| Crystal | Case | Method | Kinetic energy of the fragment of 1 Al and 1 Cl along the normal (at 171.07 fs) [eV] | Kinetic energy of the fragment of 1 Al and 1 Cl along the normal (at 221.72 fs) [eV] | Kinetic energy of the fragment of 1 Al and 1 Cl along the normal (at 284.05 fs) [eV] | Kinetic energy of the fragment of 1 Al and 1 Cl along the normal (at 346.38 fs) [eV] |
|---|---|---|---|---|---|---|
| initially clean Al(111) surface with Cl at a coverage of 7.3 × 10¹⁴ cm⁻² | recoil ejection of AlCl from the surface, kick along the outward normal to the group fragment of 1 Al and 1 Cl as a whole with ligands that it shared with its neighbours, which has 8 Al-Al and 1 Cl-Al bonds to the surface and whose Al lies 5.72 Å below the highest atom, 0.83 nm² cell at 0 K, one trajectory after a recoil of 3.503 eV | r2SCAN molecular dynamics | 0.41 | 0.23 | 0.20 | 0.19 |